{"formula": "hexagonal Al2Cu3Ti", "sg": "P63/mmc", "xc": "GAM", "density of states within about 0.4 eV of the Fermi energy [states/eV per atom]": 0.520}
{"formula": "monoclinic Ag4Cu10NiPt", "sg": "Pm", "case": "+3% uniaxial strain along [001]", "xc": "r²SCAN+SOC", "density of states within about 0.4 eV of the Fermi energy [states/eV per atom]": 0.378}
{"formula": "orthorhombic Ni6Pd2SbSn3", "sg": "Pmm2", "case": "-0.5% uniaxial strain along [001]", "xc": "optB88-vdW", "density of states within about 0.4 eV of the Fermi energy [states/eV per atom]": 0.656}
{"formula": "monoclinic C26H12Cl4GaSe14", "sg": "P21/m", "case": "on the lattice of C26H12Cl4GaS14", "xc": "PBEsol+D3(BJ)", "density of states within about 0.4 eV of the Fermi energy [states/eV per atom]": 0.051}
{"formula": "TlSe-type In0.5Ga0.5Se", "sg": "I4/mcm", "case": "started as I4cm", "xc": "WC", "density of states within about 0.4 eV of the Fermi energy [states/eV per atom]": 0.142, "energy relative to the I4/mcm phase [meV atom⁻¹]": -21.92}
{"formula": "trigonal MoN2Zn", "sg": "P3m1", "xc": "SCAN+rVV10", "density of states within about 0.4 eV of the Fermi energy [states/eV per atom]": 0.462}
{"formula": "tetragonal As2Nb3", "sg": "P4/m", "xc": "rSCAN", "density of states within about 0.4 eV of the Fermi energy [states/eV per atom]": 0.546}
{"formula": "monoclinic NiO4V", "sg": "P2/c", "case": "at 1.5 GPa", "xc": "GGA-PBEsol", "density of states within about 0.4 eV of the Fermi energy [states/eV per atom]": 0.442, "spin polarization around the Fermi energy [%]": 33.34, "largest single-site spin moment (m_max) [Bohr magnetons]": 0.581}
{"formula": "tetragonal Ge3Y", "sg": "I4/mmm", "case": "on the lattice of YSi3", "xc": "optB88-vdW", "remark": "doubtful", "density of states within about 0.4 eV of the Fermi energy [states/eV per atom]": 0.400}
{"formula": "monoclinic HfS8SnV2", "sg": "P2/m", "case": "spins ferromagnetic", "xc": "rev-vdW-DF2", "density of states within about 0.4 eV of the Fermi energy [states/eV per atom]": 0.536, "spin polarization around the Fermi energy [%]": 68.44, "largest single-site spin moment (m_max) [Bohr magnetons]": 1.037}
{"formula": "triclinic Au3CuIr4Ni2Pt6", "sg": "P1", "case": "at 1.5 GPa", "xc": "r²SCAN", "density of states within about 0.4 eV of the Fermi energy [states/eV per atom]": 1.065}
{"formula": "monoclinic Mo4ReS9Te", "sg": "Cm", "case": "-2.4% biaxial strain in the (001) plane", "xc": "HSE06+D3(BJ)", "density of states within about 0.4 eV of the Fermi energy [states/eV per atom]": 0.288, "spin polarization around the Fermi energy [%]": 20.22, "largest single-site spin moment (m_max) [Bohr magnetons]": 0.543}
{"formula": "trigonal Se5Te3VZr3", "sg": "P3m1", "case": "on the lattice of VPt3Se5Te3", "xc": "optB88-vdW", "density of states within about 0.4 eV of the Fermi energy [states/eV per atom]": 0.436, "spin polarization around the Fermi energy [%]": 42.28, "largest single-site spin moment (m_max) [Bohr magnetons]": 1.774}
{"formula": "Pt10CuNi", "sg": "P2/m", "xc": "HSE", "density of states within about 0.4 eV of the Fermi energy [states/eV per atom]": 0.619, "spin polarization around the Fermi energy [%]": 1.75, "largest single-site spin moment (m_max) [Bohr magnetons]": 1.525}
{"formula": "triclinic CrPt4", "sg": "P-1", "xc": "r²SCAN", "density of states within about 0.4 eV of the Fermi energy [states/eV per atom]": 1.115, "largest single-site spin moment (m_max) [Bohr magnetons]": 2.865}
{"formula": "orthorhombic Al2Cu3Zn", "sg": "Immm", "xc": "SCAN+rVV10", "density of states within about 0.4 eV of the Fermi energy [states/eV per atom]": 0.177}